DFT results

1. a-Hf–Sc–O–N (33.6 at.% Hf, 3.3 at.% Sc, 44.8 at.% O and 18.3 at.% N): r²SCAN+rVV10 (remark: a learned potential made the glass) harmonic specific heat at 100 K 0.113 J/(g K), harmonic specific heat at 150 K 0.167 J/(g K), harmonic specific heat at 200 K 0.209 J/(g K), harmonic specific heat at 250 K 0.241 J/(g K), harmonic specific heat at 300 K 0.265 J/(g K), harmonic specific heat at 400 K 0.295 J/(g K)
2. amorphous Ti48Ta25Hf7Te20 oxide: r²SCAN+rVV10 (remark: a learned potential made the glass) harmonic specific heat at 100 K 0.172 J/(g K), harmonic specific heat at 150 K 0.257 J/(g K), harmonic specific heat at 200 K 0.324 J/(g K), harmonic specific heat at 250 K 0.374 J/(g K), harmonic specific heat at 300 K 0.412 J/(g K), harmonic specific heat at 400 K 0.462 J/(g K)
3. amorphous silicon (ρ = 2.332 g/cm³): r²SCAN+rVV10 (remark: a learned potential made the glass) harmonic specific heat at 100 K 0.293 J/(g K), harmonic specific heat at 150 K 0.457 J/(g K), harmonic specific heat at 200 K 0.579 J/(g K), harmonic specific heat at 250 K 0.663 J/(g K), harmonic specific heat at 300 K 0.719 J/(g K), harmonic specific heat at 400 K 0.784 J/(g K)
4. a-Zn–Si–Sn–W–O (17.5 at.% Zn, 7.8 at.% Si, 6.3 at.% Sn, 5.6 at.% W and 62.7 at.% O): r²SCAN+rVV10 (remark: a learned potential made the glass) harmonic specific heat at 100 K 0.196 J/(g K), harmonic specific heat at 150 K 0.281 J/(g K), harmonic specific heat at 200 K 0.347 J/(g K), harmonic specific heat at 250 K 0.397 J/(g K), harmonic specific heat at 300 K 0.436 J/(g K), harmonic specific heat at 400 K 0.489 J/(g K)
5. a-La–Al–O (34 at.% La, 6 at.% Al and 60 at.% O): r²SCAN+rVV10 (remark: a learned potential made the glass) harmonic specific heat at 100 K 0.180 J/(g K), harmonic specific heat at 150 K 0.252 J/(g K), harmonic specific heat at 200 K 0.300 J/(g K), harmonic specific heat at 250 K 0.332 J/(g K), harmonic specific heat at 300 K 0.354 J/(g K), harmonic specific heat at 400 K 0.381 J/(g K)
6. amorphous Ge32Se39Te29: r²SCAN+rVV10 (remark: a learned potential made the glass) harmonic specific heat at 100 K 0.197 J/(g K), harmonic specific heat at 150 K 0.231 J/(g K), harmonic specific heat at 200 K 0.247 J/(g K), harmonic specific heat at 250 K 0.256 J/(g K), harmonic specific heat at 300 K 0.261 J/(g K), harmonic specific heat at 400 K 0.267 J/(g K)
7. a-La–Hf–Ta–O (24.8 at.% La, 9.2 at.% Hf, 3 at.% Ta and 63 at.% O): r²SCAN+rVV10 (remark: a learned potential made the glass) harmonic specific heat at 100 K 0.151 J/(g K), harmonic specific heat at 150 K 0.213 J/(g K), harmonic specific heat at 200 K 0.257 J/(g K), harmonic specific heat at 250 K 0.287 J/(g K), harmonic specific heat at 300 K 0.308 J/(g K), harmonic specific heat at 400 K 0.334 J/(g K)
8. a-GaSbSe (atomic ratio Ga:Sb:Se = 5:57:38): r²SCAN+rVV10 (remark: a learned potential made the glass) harmonic specific heat at 500 K 0.240 J/(g K), harmonic specific heat at 600 K 0.240 J/(g K)
9. a-Hf–Mg–La–O (21.4 at.% Hf, 15.5 at.% Mg, 1.9 at.% La and 61.2 at.% O): r²SCAN+rVV10 (remark: a learned potential made the glass) harmonic specific heat at 500 K 0.410 J/(g K), harmonic specific heat at 600 K 0.424 J/(g K)
10. a-Si–B–O–N (32.2 at.% Si, 10.2 at.% B, 13.8 at.% O and 43.8 at.% N): r²SCAN+rVV10 (remark: a learned potential made the glass) harmonic specific heat at 100 K 0.176 J/(g K), harmonic specific heat at 150 K 0.331 J/(g K), harmonic specific heat at 200 K 0.477 J/(g K), harmonic specific heat at 250 K 0.607 J/(g K), harmonic specific heat at 300 K 0.719 J/(g K), harmonic specific heat at 400 K 0.892 J/(g K)
11. a-Nb–Ta–Ti–O (12.8 at.% Nb, 8.9 at.% Ta, 8 at.% Ti and 70.3 at.% O): r²SCAN+rVV10 (remark: a learned potential made the glass) harmonic specific heat at 100 K 0.174 J/(g K), harmonic specific heat at 150 K 0.263 J/(g K), harmonic specific heat at 200 K 0.333 J/(g K), harmonic specific heat at 250 K 0.386 J/(g K), harmonic specific heat at 300 K 0.425 J/(g K), harmonic specific heat at 400 K 0.477 J/(g K)
12. a-Sb4TeS5: r²SCAN+rVV10 (remark: a learned potential made the glass) harmonic specific heat at 100 K 0.213 J/(g K), harmonic specific heat at 150 K 0.257 J/(g K), harmonic specific heat at 200 K 0.281 J/(g K), harmonic specific heat at 250 K 0.294 J/(g K), harmonic specific heat at 300 K 0.302 J/(g K), harmonic specific heat at 400 K 0.310 J/(g K)
13. a-Si–O–N (35.2 at.% Si, 53.8 at.% O and 11 at.% N): r²SCAN+rVV10 (remark: a learned potential made the glass; the cells have voids) harmonic specific heat at 500 K 0.967 J/(g K), harmonic specific heat at 600 K 1.03 J/(g K)
14. amorphous Co70B15Fe10Zr5: r2SCAN meta-GGA (remark: a learned potential made the glass) harmonic specific heat at 500 K 0.448 J/(g K), harmonic specific heat at 600 K 0.455 J/(g K)
15. a-Ti–Zr–O (21.7 at.% Ti, 11.7 at.% Zr and 66.7 at.% O): r²SCAN+rVV10 (remark: a learned potential made the glass) harmonic specific heat at 100 K 0.211 J/(g K), harmonic specific heat at 150 K 0.342 J/(g K), harmonic specific heat at 200 K 0.446 J/(g K), harmonic specific heat at 250 K 0.523 J/(g K), harmonic specific heat at 300 K 0.580 J/(g K), harmonic specific heat at 400 K 0.654 J/(g K)
16. a-Si–Zr–Ba–O–N (27.3 at.% Si, 9.1 at.% Zr, 5 at.% Ba, 19.9 at.% O and 38.7 at.% N): r²SCAN+rVV10 (remark: a learned potential made the glass) harmonic specific heat at 500 K 0.646 J/(g K), harmonic specific heat at 600 K 0.684 J/(g K)
17. WCoZrSi amorphous alloy (atomic ratio W:Co:Zr:Si = 68:12:8:12): r2SCAN meta-GGA (remark: a learned potential made the glass) harmonic specific heat at 100 K 0.113 J/(g K), harmonic specific heat at 150 K 0.140 J/(g K), harmonic specific heat at 200 K 0.153 J/(g K), harmonic specific heat at 250 K 0.160 J/(g K), harmonic specific heat at 300 K 0.164 J/(g K), harmonic specific heat at 400 K 0.168 J/(g K)
18. a-Si–Zr–O (30.7 at.% Si, 2.7 at.% Zr and 66.7 at.% O): r²SCAN+rVV10 (remark: a learned potential made the glass) harmonic specific heat at 100 K 0.252 J/(g K), harmonic specific heat at 150 K 0.391 J/(g K), harmonic specific heat at 200 K 0.509 J/(g K), harmonic specific heat at 250 K 0.607 J/(g K), harmonic specific heat at 300 K 0.690 J/(g K), harmonic specific heat at 400 K 0.818 J/(g K)
19. a-Hf–Zr–Al–O (14.1 at.% Hf, 13.4 at.% Zr, 6.9 at.% Al and 65.5 at.% O): r²SCAN+rVV10 (remark: a learned potential made the glass) harmonic specific heat at 100 K 0.141 J/(g K), harmonic specific heat at 150 K 0.221 J/(g K), harmonic specific heat at 200 K 0.285 J/(g K), harmonic specific heat at 250 K 0.334 J/(g K), harmonic specific heat at 300 K 0.370 J/(g K), harmonic specific heat at 400 K 0.417 J/(g K)
20. a-Si–Zr–Hf–Al–O–N (11.3 at.% Si, 10.2 at.% Zr, 9.1 at.% Hf, 7.2 at.% Al, 43 at.% O and 19.3 at.% N): r²SCAN+rVV10 (remark: a learned potential made the glass) harmonic specific heat at 100 K 0.153 J/(g K), harmonic specific heat at 150 K 0.242 J/(g K), harmonic specific heat at 200 K 0.315 J/(g K), harmonic specific heat at 250 K 0.374 J/(g K), harmonic specific heat at 300 K 0.421 J/(g K), harmonic specific heat at 400 K 0.485 J/(g K)
21. a-SiCO (atomic ratio Si:C:O = 87:6:7, ρ = 2.470 g/cm³): r²SCAN+rVV10 (remark: a learned potential made the glass) harmonic specific heat at 500 K 0.851 J/(g K), harmonic specific heat at 600 K 0.878 J/(g K)
22. a-Si–La–Ba–O (19.7 at.% Si, 9.5 at.% La, 8.7 at.% Ba and 62.2 at.% O): r²SCAN+rVV10 (remark: a learned potential made the glass) harmonic specific heat at 100 K 0.204 J/(g K), harmonic specific heat at 150 K 0.284 J/(g K), harmonic specific heat at 200 K 0.345 J/(g K), harmonic specific heat at 250 K 0.393 J/(g K), harmonic specific heat at 300 K 0.431 J/(g K), harmonic specific heat at 400 K 0.487 J/(g K)
23. amorphous Al38Sn35In27 oxide: r²SCAN+rVV10 (remark: a learned potential made the glass) harmonic specific heat at 100 K 0.168 J/(g K), harmonic specific heat at 150 K 0.260 J/(g K), harmonic specific heat at 200 K 0.336 J/(g K), harmonic specific heat at 250 K 0.395 J/(g K), harmonic specific heat at 300 K 0.440 J/(g K), harmonic specific heat at 400 K 0.498 J/(g K)
24. a-AsSbSeS (atomic ratio As:Sb:Se:S = 17:50:24:9): r²SCAN+rVV10 (remark: a learned potential made the glass) harmonic specific heat at 100 K 0.197 J/(g K), harmonic specific heat at 150 K 0.227 J/(g K), harmonic specific heat at 200 K 0.240 J/(g K), harmonic specific heat at 250 K 0.247 J/(g K), harmonic specific heat at 300 K 0.251 J/(g K), harmonic specific heat at 400 K 0.256 J/(g K)
25. a-GeSbSe (atomic ratio Ge:Sb:Se = 28:36:36): r²SCAN+rVV10 (remark: a learned potential made the glass) harmonic specific heat at 100 K 0.199 J/(g K), harmonic specific heat at 150 K 0.232 J/(g K), harmonic specific heat at 200 K 0.247 J/(g K), harmonic specific heat at 250 K 0.254 J/(g K), harmonic specific heat at 300 K 0.259 J/(g K), harmonic specific heat at 400 K 0.263 J/(g K)
26. amorphous Sb54Se46: r²SCAN+rVV10 (remark: a learned potential made the glass) harmonic specific heat at 100 K 0.194 J/(g K), harmonic specific heat at 150 K 0.218 J/(g K), harmonic specific heat at 200 K 0.229 J/(g K), harmonic specific heat at 250 K 0.234 J/(g K), harmonic specific heat at 300 K 0.237 J/(g K), harmonic specific heat at 400 K 0.240 J/(g K)
27. amorphous Si90Ge10 oxide: r²SCAN+rVV10 (remark: a learned potential made the glass) harmonic specific heat at 100 K 0.249 J/(g K), harmonic specific heat at 150 K 0.390 J/(g K), harmonic specific heat at 200 K 0.508 J/(g K), harmonic specific heat at 250 K 0.608 J/(g K), harmonic specific heat at 300 K 0.693 J/(g K), harmonic specific heat at 400 K 0.822 J/(g K)
28. amorphous Si66B34 at 2.258 g/cm³: r²SCAN+rVV10 (remark: a learned potential made the glass) harmonic specific heat at 100 K 0.289 J/(g K), harmonic specific heat at 150 K 0.479 J/(g K), harmonic specific heat at 200 K 0.627 J/(g K), harmonic specific heat at 250 K 0.738 J/(g K), harmonic specific heat at 300 K 0.819 J/(g K), harmonic specific heat at 400 K 0.924 J/(g K)
29. a-AsSbTeSe (atomic ratio As:Sb:Te:Se = 35:31:13:21): r²SCAN+rVV10 (remark: a learned potential made the glass) harmonic specific heat at 100 K 0.195 J/(g K), harmonic specific heat at 150 K 0.224 J/(g K), harmonic specific heat at 200 K 0.237 J/(g K), harmonic specific heat at 250 K 0.244 J/(g K), harmonic specific heat at 300 K 0.248 J/(g K), harmonic specific heat at 400 K 0.251 J/(g K)
30. a-Ta–La–Al–O (19.4 at.% Ta, 7.7 at.% La, 5.2 at.% Al and 67.7 at.% O): r²SCAN+rVV10 (remark: a learned potential made the glass) harmonic specific heat at 500 K 0.379 J/(g K), harmonic specific heat at 600 K 0.393 J/(g K)
31. amorphous Zn56Si30Sn14 oxide: r²SCAN+rVV10 (remark: a learned potential made the glass) harmonic specific heat at 100 K 0.227 J/(g K), harmonic specific heat at 150 K 0.329 J/(g K), harmonic specific heat at 200 K 0.407 J/(g K), harmonic specific heat at 250 K 0.468 J/(g K), harmonic specific heat at 300 K 0.516 J/(g K), harmonic specific heat at 400 K 0.581 J/(g K)
32. a-Si–Al–Zr–O (15 at.% Si, 14.3 at.% Al, 6.4 at.% Zr and 64.3 at.% O): r²SCAN+rVV10 (remark: a learned potential made the glass) harmonic specific heat at 100 K 0.230 J/(g K), harmonic specific heat at 150 K 0.370 J/(g K), harmonic specific heat at 200 K 0.487 J/(g K), harmonic specific heat at 250 K 0.583 J/(g K), harmonic specific heat at 300 K 0.660 J/(g K), harmonic specific heat at 400 K 0.772 J/(g K)